DFT results

According to PET-OMAD-S (machine-learned potential), ordered RbI0.25Br0.75 (#221) has a G_H of 6.46 GPa, an E_Hill of 16.67 GPa, a Γ-point frequency of the computational cell's topmost phonon branch of 104.5 1/cm, an energy relative to the composition-weighted average of RbI and RbBr in their Fm-3m forms of 12.39 meV per atom, a polycrystalline Poisson's ratio ν (Hill average) of 0.290 and a longitudinal wave velocity of the polycrystalline aggregate of 2.511 km s⁻¹.